crystal  space group  case  functional  remark  surface energy [J/m2]
Ag2SrZn  R3m  (11-20)-oriented surface, d_slab = 6.8 Å  r²SCAN  doubtful: the cells may differ in a second way, such as a distortion that only some of them made, so their differences needn't come from the stated change  0.7
Au8Pd3  C2/m  (001)-oriented surface, d_slab = 9.9 Å  r2SCAN+D3(BJ)  doubtful: it includes the strain energy of another functional's geometry  1.9
MoTa5  P4/mmm  (110)-oriented surface, d_slab = 9.2 Å  EAM (force field)  -  2.0
MnO8Sb2V  Cmmm  (100)-oriented surface, d_slab = 9.7 Å  r2SCAN+rVV10  doubtful: it includes the strain energy of another functional's geometry  1.3
Ta3Mo5  I4/mmm  (100) surface, 9.0 Å film  SevenNet-0 (machine-learned potential)  -  2.5
Au5Sn4  I4/m  (001)-oriented surface, d_slab = 8.1 Å  r²SCAN  doubtful: it includes the strain energy of another functional's geometry  0.5
AsB5P2Sb2  R3m  (11-20)-oriented surface, d_slab = 3.4 Å  GGA-PBEsol  -  1.0
CaNi2P4  Fddd  (010)-oriented surface, d_slab = 6.9 Å  SevenNet-l3i5 (machine-learned potential)  -  0.6
CrRu2  C2/m  (100)-oriented surface, d_slab = 4.6 Å  HSEsol  doubtful: it includes the strain energy of another functional's geometry  3.3
Co2InNb2  P4/mbm  (100)-oriented surface, d_slab = 14.0 Å  PET-OMat-S (machine-learned potential)  -  1.9
Co2Cu2Ni3  I4mm  (100)-oriented surface, d_slab = 6.1 Å  PET-OMat-S (machine-learned potential)  -  2.3
Ag2GeS3  Imm2  (100)-oriented surface, d_slab = 7.6 Å  PET-OMAD-S (machine-learned potential)  -  0.3
Al3In2N5  C2  (100)-oriented surface, d_slab = 14.6 Å  GGA-PBEsol  -  2.7
CsKS  P4/nmm  (100) surface, 12.6 Å film  r2SCAN+D3(BJ)  -  0.4
GaPd2Pt3  C2/m  (010)-oriented surface, d_slab = 4.2 Å  HISS  doubtful: it includes the strain energy of another functional's geometry  1.8
Al2SrZn2  I4/mmm  (100)-oriented surface, d_slab = 4.2 Å  PET-OMAD-S (machine-learned potential)  -  1.0